Computed values

layered hexagonal MgMoN2, substitutional Na impurity at the Mg site, 1 in 8 by DFT-r2SCAN -> unit-cell parameter a 2.918 angstrom, unit cell dimension c 10.58 angstrom, mean distance between the dopant and its 6 nearest neighbours 2.242 angstrom, atomic volume change ΔΩ/Ω_0 1.104 %